r²SCAN predicts that TiTaNi (#69) has an ε2 at 0.5 eV excluding the intraband (Drude) term of 96, an ε2 at 0.75 eV excluding the intraband (Drude) term of 68, an ε2 at 1 eV excluding the intraband (Drude) term of 58, an ε2 at 1.25 eV excluding the intraband (Drude) term of 44, an ε2 at 1.5 eV excluding the intraband (Drude) term of 36 and an ε2 at 2 eV excluding the intraband (Drude) term of 27.

r²SCAN predicts that Tm4Zn5Ge6 (#36) has an ε2 at 3 eV excluding the intraband (Drude) term of 22 and an ε2 at 5 eV excluding the intraband (Drude) term of 9.1.

r²SCAN gives NiRuAl2 (#123) an ε2 at 3 eV excluding the intraband (Drude) term of 11 and an ε2 at 5 eV excluding the intraband (Drude) term of 5.8.

r²SCAN gives Zr3NiC (#63) an ε2 at 0.5 eV excluding the intraband (Drude) term of 59, an ε2 at 0.75 eV excluding the intraband (Drude) term of 44, an ε2 at 1 eV excluding the intraband (Drude) term of 34, an ε2 at 1.25 eV excluding the intraband (Drude) term of 32, an ε2 at 1.5 eV excluding the intraband (Drude) term of 29 and an ε2 at 2 eV excluding the intraband (Drude) term of 18.

r²SCAN gives CuZn2Ga (#63) an ε2 at 3 eV excluding the intraband (Drude) term of 16 and an ε2 at 5 eV excluding the intraband (Drude) term of 4.3.

r²SCAN gives Pd12Sn3Sb (#123) an ε2 at 3 eV excluding the intraband (Drude) term of 11 and an ε2 at 5 eV excluding the intraband (Drude) term of 6.3.

r²SCAN gives Au2Zn2Al (#59) an ε2 at 0.5 eV excluding the intraband (Drude) term of 72, an ε2 at 0.75 eV excluding the intraband (Drude) term of 50, an ε2 at 1 eV excluding the intraband (Drude) term of 40, an ε2 at 1.25 eV excluding the intraband (Drude) term of 22, an ε2 at 1.5 eV excluding the intraband (Drude) term of 13 and an ε2 at 2 eV excluding the intraband (Drude) term of 8.6.

r²SCAN gives Mg4Ag3Ga2 (C2/m) an ε2 at 0.5 eV excluding the intraband (Drude) term of 108, an ε2 at 0.75 eV excluding the intraband (Drude) term of 82, an ε2 at 1 eV excluding the intraband (Drude) term of 62, an ε2 at 1.25 eV excluding the intraband (Drude) term of 41, an ε2 at 1.5 eV excluding the intraband (Drude) term of 31 and an ε2 at 2 eV excluding the intraband (Drude) term of 21.

r²SCAN gives BaNiRhP2 (#119) an ε2 at 0.5 eV excluding the intraband (Drude) term of 46, an ε2 at 0.75 eV excluding the intraband (Drude) term of 22, an ε2 at 1 eV excluding the intraband (Drude) term of 17, an ε2 at 1.25 eV excluding the intraband (Drude) term of 13, an ε2 at 1.5 eV excluding the intraband (Drude) term of 6.6 and an ε2 at 2 eV excluding the intraband (Drude) term of 6.2.

r²SCAN gives Au3SnSb2 (#139) an ε2 at 0.5 eV excluding the intraband (Drude) term of 72, an ε2 at 0.75 eV excluding the intraband (Drude) term of 54, an ε2 at 1 eV excluding the intraband (Drude) term of 51, an ε2 at 1.25 eV excluding the intraband (Drude) term of 75, an ε2 at 1.5 eV excluding the intraband (Drude) term of 39 and an ε2 at 2 eV excluding the intraband (Drude) term of 22.

r²SCAN gives La5Ir3Ga2 (#199) an ε2 at 0.5 eV excluding the intraband (Drude) term of 76, an ε2 at 0.75 eV excluding the intraband (Drude) term of 36, an ε2 at 1 eV excluding the intraband (Drude) term of 23, an ε2 at 1.25 eV excluding the intraband (Drude) term of 19, an ε2 at 1.5 eV excluding the intraband (Drude) term of 20 and an ε2 at 2 eV excluding the intraband (Drude) term of 17.

r²SCAN+rVV10 gives SrLa2P (#160) an ε2 at 3 eV excluding the intraband (Drude) term of 5.9 and an ε2 at 5 eV excluding the intraband (Drude) term of 4.9.